First-principles data

| Crystal | System | Method | Remark | Energy of the transition state less that on the clean surface, both relative to the gas [eV] |
|---|---|---|---|---|
| reaction Ti(CH3)2Cp2* → Ti(cyclo[CCHCHCHCH])(CH3)2(Cp)* + H* on Si-terminated C54-TiSi2(111) precovered with 7.7 CH3 per nm² | in-plane cell area 1.82 nm² | r2SCAN+rVV10//rev-vdW-DF2 | the same calculation in rev-vdW-DF2 missed its lab check on clean surfaces' barriers; the surface itself rearranges; the clean surface was searched harder than the layer | 1.67 |